First-principles data

Task: estimate the WC result for the (010) facet of tin bismuth selenide (SnBiSe₃) (space group P2₁/m) (thickness t = 4.0 Å).
Answer: electron affinity χ 4.29 eV

Q: What does LDA give for the point defect Br(Cl) in NaO₂Cl (space group C2/c) (substitution level 1/6) (remark: doubtful: it includes the strain energy of another functional's geometry)?
A: The ΔE_sub is 0.13 eV.

Task: estimate the r2SCAN+D3(BJ) result for the neutral point defect In(Ga) (site 1 of 2) in ordered BaIn₀.₅Ga₁.₅ (space group Fmmm) (calculated in a cell of 24 atoms).
Answer: D(E) averaged from about 0.4 eV below to about 0.4 eV above EF 0.546 states/eV per atom

Task: estimate the r2SCAN+rVV10 result for yttrium copper manganese telluride (YCuMnTe₃) (space group Cmcm).
Answer: D(E) averaged from about 0.4 eV below to about 0.4 eV above EF 0.095 states/eV per atom, electron spin polarization in an energy window around EF 25.97 % and maximum atom-resolved spin moment 4.301 μB

Q: What does PET-OMat-S (machine-learned potential) give for scandium sulfide (Sc₅S₆) (space group C2/m)?
A: The formation energy per atom is -1.96 eV/atom.

Task: estimate the PET-OMAD-S (machine-learned potential) result for intermetallic TiV₃ (space group Cmcm).
Answer: bulk modulus B0 145 GPa

Q: What does HSE06 give for the point defect Ni(W) in tungsten boride (W₂B) (space group I4/mcm) (substitution level 1/16)?
A: The D(E) averaged from about 0.4 eV below to about 0.4 eV above EF is 0.350 states/eV per atom.

Q: What does PET-MAD-S 1.6 (machine-learned potential) give for the point defect Hg(Zn) in intermetallic ScAuZnIn (space group F4̄3m) (substitution level 1/8)?
A: The ΔE_sub is 0.17 eV.

Task: estimate the r2SCAN result for niobium copper oxide (Nb₅CuO₆) (space group Cm) (dopants on nearby sites) (remark: doubtful: it includes the strain energy of another functional's geometry).
Answer: pair interaction energy E_int (negative values indicate attraction) -0.277 eV

Q: What does r2SCAN give for the (110) facet of chromium manganese silicide (CrMn₂Si) (space group P4/mmm) (thickness t = 3.9 Å) (remark: doubtful)?
A: The workfunction is 4.59 eV.

Task: estimate the PBEsol+DMFT result for lanthanum lutetium copper oxide (LaLuCu₂O₅) (space group Cm).
Answer: largest persistent d-electron local moment in the paramagnet 0.391 μB, largest instantaneous d-electron local moment 0.908 μB and QP mass enhancement 1.865

Task: estimate the HSE06 result for the (010) surface of Cu2SnS3 (space group Fdd2) (11.4 Å film) (remark: doubtful: it includes the strain energy of another functional's geometry).
Answer: surface energy 0.43 J/m²

Task: estimate the HSE06 result for a neutral W vacancy in W4Mo (space group I4/m) (25-atom cell, W-rich) (remark: doubtful: it includes the strain energy of another functional's geometry).
Answer: E_form 4.14 eV

Q: What does rVV10 give for a sheet of Mg2VI6 (space group C2/m) (1 layer)?
A: The computed energy gap is 1.45 eV.

Task: estimate the r2SCAN+D3(BJ) result for Hf₄SSeTe₆ (space group Pm).
Answer: unit-cell edge length a 6.608 angstrom, b-axis lattice constant 3.819 angstrom, unit-cell parameter c 13.88 angstrom and β (conventional cell) 90.02 degrees

Task: estimate the PBEsol result for intermetallic MgMo₄Ir₅ (space group P4/mmm).
Answer: cell volume per atom 14.6 A^3/atom